Simulation summary

NbS2Br2 in P-1; r2SCAN+D3(BJ) (remark: without LO-TO splitting); top optical phonon: 598 cm-1
ScIn2SbTe6 in Pm; r2SCAN+rVV10 (remark: without LO-TO splitting); top optical phonon: 220 cm-1